As measured, SrTiO3 (perovskite) has a band gap of 3.2 eV (approximate value). GW (G₀W₀@LDA) gives SrTiO3 (P4mm) a computed band gap of 3.5 eV. GW (G₀W₀@PBE) gives Al3PAs2 (P3m1) a computed band gap of 2.0 eV.